Computed values

- ScGa₃Al₃N₇ (No. 160): HISS computed widest DOS gap near the Fermi level E_F 3.182 eV, computed gap between the highest occupied and lowest unoccupied levels 3.182 eV
- Mg6RhAg (I4/mmm), (100) surface, 4.6 Å film: HSE06 computed bandgap energy 0.00 eV
- ordered Hf₁.₅Zr₀.₅CS (No. 156), neutral Hf monovacancy (site 2 of 3), 32-atom supercell, referenced to the pure elements: r2SCAN ΔE_f 3.91 eV
- Ta5VCN5 (P3m1), neutral Ta vacancy (site 2 of 5), 48-atom cell, from the pure elements: PBEsol ΔE_f 3.90 eV